compound	space group	theory	undoped Seebeck coefficient at 600 K in the density-of-states scattering model [uV/K]	undoped Seebeck coefficient at 900 K in the density-of-states scattering model [uV/K]
tetragonal NaZnAs	No. 129	HSE06 with spin–orbit coupling	-927	-608